- Fm3̄m BaS (100) with an I4/mmm In (001) overlayer, fit 2: r²SCAN+rVV10 shortest interfacial contact distance 2.83 Å, dipole potential step across the interface 1.74 eV
- Fm-3m LaN(100) on Fd-3m Si(100), fit 3: r²SCAN+rVV10 shortest interfacial contact distance 1.77 Å, dipole potential step across the interface -2.35 eV